Formula & Space group & System & Functional & Remark & Bulk modulus [GPa] & experiment \\
\hline
TaHfC & No. 156 & - & MACE-MPA-0 (machine-learned potential) & - & 180 & - \\
PdAu₇ & No. 225 & - & EAM (force field) & - & 171 & - \\
In₂GaSb₃ & No. 156 & - & PET-OMat-S (machine-learned potential) & - & 37 & - \\
Zr2TiS6 & P-3m1 & - & MACE-MPA-0 (machine-learned potential) & - & 92 & - \\
Cu₇Zn & No. 10 & - & PET-OMAD-S (machine-learned potential) & - & 145 & - \\
HfSnCl₈ & No. 3 & - & PET-OMat-S+D3(BJ) (machine-learned potential) & - & 11 & - \\
Pb₂CdCl₆ & No. 156 & - & rev-vdW-DF2 & - & 19 & - \\
CrP & P63/mmc & started as NiAs type & PET-OMat-S (machine-learned potential) & - & 181 & - \\
pyrite-type PdAs₂ & - & - & SevenNet-0 (machine-learned potential) & - & 112 & - \\
simple cubic Bi & - & - & MACE-MPA-0 (machine-learned potential) & - & 41 & Bi (R-3m): bulk modulus 32.6 GPa \\
NaNiFeAs₂ & No. 119 & - & PET-OMat-S (machine-learned potential) & - & 49 & - \\
Co4MgGe & P-6m2 & - & SevenNet-l3i5 (machine-learned potential) & - & 148 & - \\
hcp Co & - & - & DFT-LDA & - & 265 & bulk modulus 186 GPa (hcp) \\
Al₂Pd₃ & No. 69 & - & PET-OMAD-S (machine-learned potential) & - & 159 & - \\
GeSSe & No. 156 & - & optB88-vdW & - & 38 & - \\
InAl2As3 & Imm2 & - & PET-OMAD-S (machine-learned potential) & - & 62 & - \\
Bi₂RuFeO₆ & No. 146 & - & MACE-MPA-0 (machine-learned potential) & - & 101 & - \\
ZrWN & No. 8 & - & PET-MAD-S 1.6 (machine-learned potential) & - & 241 & - \\
Al & Fm-3m & - & r²SCAN & - & 93 & bulk modulus 75.5 GPa (99.996% purity) \\
Co2PtNiSi4 & Pm & - & MACE-MPA-0 (machine-learned potential) & - & 182 & - \\
YScAl2N4 & C2/m & - & GGA-PBEsol & - & 204 & - \\
CdZnSSe & No. 156 & at the lattice parameters of HgZnSSe & CHGNet 0.3.0+D3(BJ) (machine-learned potential) & - & 51 & - \\
Ag₂Ga₂TeSe₃ & No. 42 & - & r²SCAN & - & 54 & - \\
CsLiCoF4 & P4/mmm & - & PET-OMat-S (machine-learned potential) & not the ground state & 35 & - \\